(100)-oriented O4TiV surface (Cmmm), 9.7 Å thick film by DFT-PBEsol => work function 5.93 eV
PdPt (P4/nmm), (100) surface, 8.2 Å film by DFT-r2SCAN (remark: doubtful: it includes the strain energy of another functional's geometry) => surface energy γ 1.95 J m-2